Relaxed structures from a DFT study of interstitial Mo at the perfect 60° dislocation in Si (Fd-3m)

They can include metastable forms and reference structures, such as a clean host or a free molecule. Learned potentials proposed many of the starting structures, and made any amorphous part.

The defect in the dipole's cell (MoSi576, charge +1, net moment 1 μB), relaxed in r2SCAN:
577
Lattice="18.2425 -18.9558 -1.0481 21.6862 18.9558 0.6063 0 0 15.3992" pbc="T T T"
Si 23.823 -0.404 -0.185
Si 25.962 0.442 -0.198
Si 17.627 -2.762 -0.062
Si 19.812 -16.197 0.001
Si 22.102 -15.401 0.017
Si 20.048 -6.722 0.049
Si 22.259 -5.926 0.048
Si 15.477 -3.597 0.006
Si 22.105 -3.561 -0.035
Si 24.314 -2.741 -0.016
Si 15.482 -15.429 0.064
Si 15.638 -13.078 0.133
Si 22.272 -13.033 0.069
Si 24.547 -12.271 0.11
Si 17.844 -12.247 0.086
Si 17.89 -9.888 0.105
Si 24.592 -9.876 0.107
Si 20.101 -9.084 0.08
Si 13.5 -6.832 0.144
Si 26.84 -6.651 0.121
Si 15.641 -5.95 0.086
Si 29.089 -3.308 0.139
Si 11.299 -3.18 0.142
Si 13.541 -9.151 0.173
Si 26.849 -9.077 0.166
Si 29.093 -5.762 0.185
Si 11.343 -9.886 0.338
Si 10.893 -0.932 0.33
Si 31.53 -2.64 0.353
Si 9.126 -6.142 0.484
Si 38.809 -0.426 0.522
Si 32.221 -0.332 0.459
Si 6.911 -6.78 0.607
Si 9.144 -3.856 0.588
Si 34.487 0.406 0.56
Si 34.951 2.738 0.712
Si 4.989 -2.747 0.756
Si 30.794 3.84 0.911
Si 33.028 6.761 0.873
Si 5.436 -0.412 0.97
Si 7.711 0.309 1.039
Si 1.155 0.414 0.974
Si 30.812 6.126 1.003
Si 8.401 2.618 1.133
Si 28.593 9.871 1.147
Si 29.043 0.91 1.159
Si 28.636 3.16 1.334
Si 10.842 3.288 1.341
Si 10.841 5.741 1.296
Si 26.432 6.821 1.334
Si 13.085 9.058 1.314
Si 26.394 9.139 1.306
Si 24.299 13.071 1.347
Si 17.675 5.91 1.433
Si 24.292 5.936 1.395
Si 13.094 6.632 1.359
Si 19.886 6.707 1.43
Si 19.835 9.07 1.401
Si 15.34 9.862 1.372
Si 22.044 9.878 1.375
Si 22.093 12.238 1.395
Si 15.383 12.259 1.369
Si 17.661 13.01 1.413
Si 24.455 15.421 1.418
Si 15.622 2.723 1.494
Si 22.305 2.746 1.542
Si 17.829 3.545 1.514
Si 24.452 3.583 1.477
Si 17.829 15.377 1.466
Si 20.115 16.187 1.472
Si 13.976 -0.459 1.673
Si 20.537 -0.415 1.724
Si 16.115 0.387 1.661
Si 22.713 0.404 1.73
Si 27.179 -0.298 1.752
Si 18.757 -15.397 1.944
Si 18.756 -3.568 1.879
Si 25.54 -3.501 1.942
Si 14.376 -2.809 1.925
Si 20.94 -2.762 1.868
Si 16.521 -16.237 1.968
Si 18.929 -13.037 2
Si 21.168 -12.237 1.995
Si 21.219 -9.87 2.005
Si 16.796 -9.096 2.035
Si 23.457 -9.081 2.022
Si 16.738 -6.743 2.011
Si 23.418 -6.702 1.985
Si 18.922 -5.928 1.966
Si 25.652 -5.885 2.022
Si 12.364 -3.908 2.046
Si 27.781 -2.611 1.999
Si 14.577 -12.261 2.066
Si 14.613 -9.924 2.094
Si 27.972 -9.924 2.11
Si 30.225 -6.623 2.135
Si 12.435 -6.191 2.122
Si 32.514 -5.884 2.246
Si 10.239 -9.17 2.304
Si 32.633 -3.498 2.286
Si 34.98 -2.768 2.348
Si 31.164 0.71 2.286
Si 10.232 -6.868 2.366
Si 8.125 -2.951 2.547
Si 35.507 -0.441 2.455
Si 37.772 0.382 2.459
Si 5.863 -5.962 2.554
Si 5.938 -3.637 2.649
Si 33.953 3.615 2.657
Si 10.849 -0.9 2.775
Si 31.753 2.933 2.774
Si 34.058 5.944 2.772
Si 2.19 -0.397 2.903
Si 4.479 0.406 2.938
Si 8.571 -0.67 2.958
Si 4.947 2.743 2.992
Si 29.718 6.825 2.979
Si 29.699 9.128 3.038
Si 7.296 3.464 3.058
Si 7.418 5.855 3.092
Si 27.548 6.054 3.238
Si 9.708 6.596 3.196
Si 11.96 9.899 3.22
Si 25.303 9.941 3.222
Si 12.15 2.623 3.321
Si 14.285 5.875 3.305
Si 16.519 6.691 3.344
Si 23.186 6.728 3.317
Si 16.478 9.073 3.308
Si 23.134 9.083 3.293
Si 18.718 9.856 3.326
Si 18.771 12.225 3.337
Si 25.341 12.265 3.257
Si 21.01 13.029 3.331
Si 25.558 2.796 3.416
Si 14.397 3.492 3.383
Si 21.172 3.556 3.446
Si 27.642 3.731 3.36
Si 21.004 5.914 3.361
Si 21.185 15.391 3.39
Si 23.43 16.222 3.372
Si 12.692 0.304 3.502
Si 18.99 2.746 3.461
Si 17.222 -0.425 3.629
Si 19.385 0.399 3.621
Si 23.918 -0.393 3.678
Si 26.083 0.484 3.674
Si 22.107 -3.555 3.814
Si 17.635 -2.767 3.794
Si 24.322 -2.74 3.837
Si 19.818 -16.195 3.86
Si 15.467 -15.429 3.902
Si 22.102 -15.394 3.871
Si 22.271 -13.028 3.918
Si 17.842 -12.249 3.934
Si 20.101 -9.084 3.928
Si 20.049 -6.719 3.896
Si 15.641 -5.956 3.941
Si 22.262 -5.922 3.896
Si 15.489 -3.602 3.851
Si 11.221 -3 3.855
Si 15.633 -13.076 3.969
Si 24.545 -12.267 3.957
Si 17.889 -9.889 3.953
Si 24.591 -9.875 3.955
Si 26.847 -9.078 4.015
Si 13.513 -6.872 4.049
Si 26.836 -6.653 3.969
Si 29.086 -5.767 4.031
Si 29.075 -3.317 3.98
Si 13.545 -9.182 4.053
Si 11.342 -9.907 4.198
Si 31.497 -2.644 4.195
Si 32.054 -0.309 4.234
Si 9.136 -6.099 4.317
Si 34.389 0.414 4.321
Si 6.923 -6.758 4.446
Si 9.136 -3.8 4.41
Si 38.801 -0.43 4.374
Si 34.926 2.732 4.546
Si 5.015 -2.747 4.621
Si 33.02 6.739 4.737
Si 1.132 0.42 4.822
Si 30.815 3.784 4.785
Si 5.542 -0.424 4.856
Si 30.807 6.083 4.867
Si 7.885 0.288 4.974
Si 8.434 2.625 4.991
Si 28.599 9.889 4.985
Si 10.847 5.746 5.149
Si 26.417 6.87 5.121
Si 26.39 9.177 5.123
Si 10.858 3.296 5.198
Si 24.294 5.944 5.236
Si 13.097 6.634 5.21
Si 13.087 9.059 5.165
Si 15.342 9.859 5.227
Si 22.046 9.877 5.226
Si 22.096 12.238 5.246
Si 15.387 12.253 5.227
Si 24.306 13.064 5.209
Si 15.611 2.723 5.342
Si 28.719 2.999 5.307
Si 24.445 3.589 5.325
Si 17.672 5.906 5.283
Si 19.885 6.702 5.283
Si 19.835 9.067 5.25
Si 17.662 13.011 5.265
Si 17.83 15.378 5.315
Si 24.472 15.418 5.28
Si 20.112 16.184 5.327
Si 22.299 2.753 5.383
Si 17.826 3.539 5.365
Si 13.844 -0.504 5.496
Si 16.011 0.375 5.497
Si 22.713 0.41 5.548
Si 20.55 -0.415 5.556
Si 18.76 -3.571 5.732
Si 20.943 -2.761 5.718
Si 27.237 -0.328 5.66
Si 16.5 -16.224 5.82
Si 18.748 -15.395 5.796
Si 21.167 -12.238 5.847
Si 23.414 -6.705 5.835
Si 18.93 -5.929 5.817
Si 12.292 -3.738 5.809
Si 25.536 -3.511 5.796
Si 14.379 -2.812 5.763
Si 18.926 -13.036 5.851
Si 14.597 -12.278 5.922
Si 21.217 -9.87 5.855
Si 16.801 -9.095 5.886
Si 23.456 -9.085 5.872
Si 16.746 -6.74 5.861
Si 12.387 -6.063 5.937
Si 25.649 -5.893 5.875
Si 27.784 -2.644 5.858
Si 14.63 -9.951 5.954
Si 27.973 -9.92 5.96
Si 30.223 -6.619 5.984
Si 10.237 -9.143 6.141
Si 32.508 -5.873 6.095
Si 32.622 -3.477 6.136
Si 10.221 -6.84 6.205
Si 34.968 -2.772 6.194
Si 35.456 -0.435 6.223
Si 37.748 0.395 6.298
Si 31.383 0.642 6.274
Si 29.085 0.89 6.344
Si 5.88 -5.958 6.407
Si 8.186 -2.952 6.419
Si 5.982 -3.628 6.511
Si 34.003 3.6 6.527
Si 34.082 5.932 6.627
Si 2.182 -0.396 6.722
Si 4.448 0.417 6.743
Si 31.817 2.925 6.655
Si 4.957 2.748 6.832
Si 29.705 6.846 6.815
Si 8.771 -0.728 6.915
Si 7.303 3.479 6.898
Si 7.42 5.866 6.936
Si 29.7 9.148 6.879
Si 27.493 6.192 7.045
Si 9.709 6.603 7.045
Si 27.561 3.914 7.11
Si 23.14 9.084 7.144
Si 11.961 9.902 7.07
Si 25.323 9.913 7.085
Si 25.36 12.249 7.114
Si 12.151 2.591 7.179
Si 25.559 2.796 7.249
Si 14.392 3.481 7.237
Si 14.281 5.866 7.157
Si 21.014 5.913 7.212
Si 16.515 6.682 7.194
Si 23.197 6.731 7.167
Si 16.478 9.062 7.158
Si 18.717 9.849 7.173
Si 18.771 12.215 7.183
Si 21.008 13.022 7.18
Si 21.183 15.383 7.236
Si 23.42 16.224 7.212
Si 18.996 2.746 7.311
Si 21.181 3.553 7.299
Si 17.221 -0.42 7.445
Si 12.753 0.277 7.425
Si 23.822 -0.401 7.514
Si 19.398 0.399 7.452
Si 25.963 0.445 7.494
Si 17.627 -2.761 7.638
Si 19.835 -16.198 7.699
Si 22.117 -15.399 7.717
Si 20.049 -6.719 7.749
Si 22.261 -5.923 7.747
Si 15.477 -3.596 7.705
Si 22.105 -3.559 7.665
Si 24.313 -2.738 7.684
Si 15.508 -15.414 7.793
Si 15.645 -13.067 7.836
Si 22.278 -13.031 7.767
Si 24.55 -12.271 7.809
Si 17.851 -12.239 7.788
Si 17.893 -9.882 7.805
Si 24.593 -9.876 7.807
Si 20.104 -9.081 7.78
Si 13.499 -6.829 7.843
Si 26.837 -6.654 7.821
Si 15.641 -5.949 7.784
Si 29.082 -3.318 7.844
Si 11.298 -3.18 7.841
Si 13.54 -9.147 7.869
Si 26.848 -9.079 7.866
Si 29.089 -5.77 7.886
Si 11.34 -9.872 8.038
Si 10.893 -0.932 8.03
Si 31.518 -2.658 8.084
Si 9.126 -6.142 8.18
Si 32.199 -0.362 8.223
Si 38.823 -0.431 8.197
Si 34.558 0.353 8.213
Si 6.911 -6.782 8.303
Si 9.143 -3.857 8.286
Si 34.99 2.751 8.422
Si 4.99 -2.747 8.454
Si 30.794 3.84 8.604
Si 33.016 6.775 8.555
Si 5.437 -0.412 8.667
Si 7.711 0.308 8.737
Si 1.165 0.414 8.664
Si 28.981 0.968 8.749
Si 30.805 6.13 8.705
Si 8.401 2.618 8.831
Si 28.594 9.868 8.84
Si 28.618 3.21 9.021
Si 10.842 3.287 9.04
Si 10.84 5.74 8.995
Si 26.435 6.82 9.032
Si 13.084 9.054 9.013
Si 26.395 9.138 9.006
Si 24.3 13.068 9.048
Si 17.676 5.909 9.131
Si 24.294 5.937 9.092
Si 13.093 6.629 9.058
Si 19.887 6.706 9.13
Si 19.835 9.069 9.099
Si 15.341 9.853 9.072
Si 22.046 9.876 9.075
Si 15.386 12.246 9.07
Si 22.095 12.235 9.094
Si 17.662 13.004 9.107
Si 24.457 15.419 9.117
Si 15.622 2.723 9.194
Si 22.311 2.747 9.24
Si 17.83 3.544 9.213
Si 24.46 3.585 9.171
Si 17.834 15.369 9.153
Si 20.118 16.184 9.173
Si 13.976 -0.459 9.373
Si 20.541 -0.413 9.425
Si 27.185 -0.293 9.447
Si 16.115 0.386 9.361
Si 22.718 0.405 9.433
Si 18.792 -15.386 9.641
Si 18.756 -3.567 9.579
Si 25.541 -3.496 9.642
Si 14.376 -2.809 9.625
Si 20.94 -2.761 9.568
Si 16.573 -16.231 9.665
Si 18.943 -13.027 9.698
Si 21.179 -12.23 9.694
Si 21.224 -9.864 9.704
Si 16.795 -9.095 9.735
Si 23.461 -9.077 9.721
Si 16.736 -6.741 9.711
Si 23.42 -6.697 9.684
Si 18.922 -5.928 9.666
Si 25.654 -5.882 9.722
Si 12.364 -3.907 9.746
Si 27.782 -2.608 9.7
Si 14.578 -12.253 9.764
Si 14.605 -9.914 9.794
Si 27.971 -9.927 9.81
Si 30.221 -6.633 9.836
Si 12.434 -6.19 9.822
Si 32.512 -5.905 9.946
Si 10.233 -9.163 10.004
Si 32.635 -3.527 9.988
Si 34.98 -2.805 10.035
Si 30.973 0.699 10.02
Si 10.229 -6.862 10.066
Si 35.624 -0.513 10.137
Si 37.836 0.392 10.14
Si 8.124 -2.952 10.246
Si 5.863 -5.963 10.252
Si 5.938 -3.637 10.347
Mo 33.524 1.201 10.254
Si 33.922 3.689 10.317
Si 10.847 -0.9 10.475
Si 31.657 2.966 10.54
Si 34.032 6.008 10.481
Si 2.194 -0.398 10.597
Si 4.481 0.405 10.636
Si 8.569 -0.671 10.658
Si 4.955 2.742 10.693
Si 29.709 6.832 10.678
Si 29.694 9.135 10.737
Si 7.301 3.463 10.759
Si 7.42 5.854 10.792
Si 27.544 6.052 10.942
Si 9.708 6.594 10.896
Si 11.959 9.892 10.92
Si 25.306 9.936 10.925
Si 12.149 2.622 11.021
Si 14.285 5.873 11.005
Si 16.52 6.688 11.044
Si 23.189 6.727 11.017
Si 16.48 9.067 11.008
Si 23.135 9.081 10.993
Si 18.719 9.854 11.024
Si 18.771 12.222 11.033
Si 25.342 12.262 10.958
Si 21.011 13.025 11.029
Si 25.557 2.799 11.116
Si 14.396 3.491 11.083
Si 21.175 3.557 11.145
Si 27.644 3.728 11.074
Si 21.006 5.915 11.061
Si 21.19 15.386 11.087
Si 23.433 16.22 11.07
Si 12.691 0.304 11.201
Si 18.993 2.746 11.16
Si 17.223 -0.424 11.329
Si 19.387 0.4 11.321
Si 23.931 -0.389 11.38
Si 26.1 0.492 11.38
Si 22.109 -3.552 11.514
Si 17.635 -2.767 11.494
Si 24.324 -2.737 11.537
Si 19.831 -16.194 11.561
Si 15.479 -15.402 11.554
Si 22.111 -15.392 11.572
Si 22.275 -13.027 11.619
Si 17.852 -12.239 11.628
Si 20.105 -9.079 11.627
Si 20.051 -6.715 11.595
Si 15.641 -5.955 11.641
Si 22.264 -5.919 11.596
Si 15.489 -3.6 11.551
Si 11.22 -3 11.556
Si 15.641 -13.057 11.665
Si 24.547 -12.267 11.658
Si 17.892 -9.881 11.652
Si 24.592 -9.875 11.655
Si 26.846 -9.08 11.714
Si 13.512 -6.867 11.749
Si 26.834 -6.656 11.669
Si 29.082 -5.773 11.73
Si 29.074 -3.326 11.674
Si 13.543 -9.178 11.756
Si 11.335 -9.888 11.902
Si 31.485 -2.637 11.859
Si 31.967 -0.293 11.862
Si 9.135 -6.097 12.019
Si 6.921 -6.755 12.145
Si 9.135 -3.799 12.111
Si 38.821 -0.437 12.067
Si 34.633 0.35 12.122
Si 34.949 2.739 12.215
Si 5.015 -2.748 12.321
Si 1.145 0.422 12.519
Si 30.778 3.816 12.54
Si 33 6.759 12.459
Si 5.538 -0.424 12.558
Si 30.786 6.111 12.578
Si 7.881 0.287 12.675
Si 8.434 2.624 12.693
Si 28.596 9.892 12.686
Si 10.846 5.744 12.849
Si 26.42 6.86 12.832
Si 26.391 9.171 12.827
Si 10.857 3.295 12.899
Si 24.293 5.943 12.938
Si 13.097 6.631 12.91
Si 13.086 9.055 12.865
Si 15.342 9.851 12.926
Si 22.046 9.876 12.926
Si 15.388 12.242 12.927
Si 22.096 12.237 12.946
Si 24.306 13.064 12.909
Si 15.611 2.723 13.041
Si 28.699 2.974 13.034
Si 24.446 3.588 13.029
Si 17.672 5.906 12.983
Si 19.885 6.703 12.983
Si 19.835 9.068 12.951
Si 17.662 13.001 12.964
Si 17.834 15.366 13.008
Si 24.472 15.418 12.98
Si 20.114 16.18 13.02
Si 22.3 2.752 13.083
Si 17.827 3.539 13.064
Si 13.844 -0.503 13.196
Si 16.011 0.375 13.196
Si 22.716 0.41 13.247
Si 20.552 -0.414 13.255
Si 18.761 -3.571 13.432
Si 20.943 -2.761 13.418
Si 27.255 -0.319 13.375
Si 16.483 -16.221 13.494
Si 18.738 -15.395 13.482
Si 18.924 -13.036 13.548
Si 21.166 -12.238 13.545
Si 23.415 -6.704 13.535
Si 18.93 -5.929 13.517
Si 12.292 -3.737 13.509
Si 25.54 -3.509 13.494
Si 14.379 -2.811 13.463
Si 14.596 -12.277 13.62
Si 21.216 -9.87 13.555
Si 16.802 -9.094 13.586
Si 23.456 -9.085 13.572
Si 16.746 -6.74 13.562
Si 12.386 -6.062 13.639
Si 25.65 -5.892 13.574
Si 27.789 -2.641 13.554
Si 14.63 -9.95 13.655
Si 27.972 -9.92 13.659
Si 30.222 -6.619 13.683
Si 32.507 -5.869 13.784
Si 32.616 -3.472 13.81
Si 10.235 -9.139 13.851
Si 10.22 -6.837 13.908
Si 34.971 -2.792 13.886
Si 31.388 0.648 13.924
Si 37.783 0.39 13.991
Si 5.88 -5.958 14.108
Si 8.186 -2.952 14.121
Si 35.521 -0.475 14.068
Si 29.104 0.876 14.113
Si 5.981 -3.628 14.212
Si 33.998 3.602 14.201
Si 34.08 5.934 14.323
Si 2.176 -0.395 14.43
Si 4.444 0.417 14.447
Si 31.815 2.923 14.36
Si 4.955 2.748 14.536
Si 29.696 6.86 14.531
Si 8.77 -0.728 14.616
Si 7.301 3.479 14.6
Si 7.419 5.865 14.637
Si 29.695 9.159 14.583
Si 9.708 6.603 14.745
Si 27.559 3.888 14.837
Si 27.495 6.172 14.758
Si 23.14 9.084 14.845
Si 11.961 9.902 14.769
Si 25.323 9.913 14.785
Si 25.36 12.25 14.814
Si 12.151 2.591 14.88
Si 14.392 3.481 14.937
Si 14.281 5.866 14.857
Si 21.013 5.914 14.913
Si 16.515 6.683 14.895
Si 23.196 6.731 14.869
Si 16.478 9.062 14.859
Si 18.716 9.851 14.875
Si 18.77 12.218 14.886
Si 21.007 13.023 14.879
Si 21.181 15.384 14.935
Si 23.418 16.225 14.912
Si 18.995 2.746 15.01
Si 25.549 2.79 14.958
Si 21.179 3.554 14.999
Si 17.221 -0.42 15.144
Si 12.753 0.277 15.124
Si 19.397 0.399 15.151
